First-principles data

At the ωB97M-V//r²SCAN+rVV10 level, H2O adsorbed on a full inhibitor layer of 1-hexyne (bound by BuCCH + OH* → C6H9* + H2O; 5.0 per nm²) on amorphous HfO2 with 6.7 OH per nm² (1.19 nm² cell) (remark: r2SCAN+rVV10 missed its lab check on layers' densities and losses; one patch of a glass that a learned potential made; the reference surface relaxed to a lower form) shows an adsorption energy for molecular (undissociated) adsorption, negative if favorable of -0.92 eV.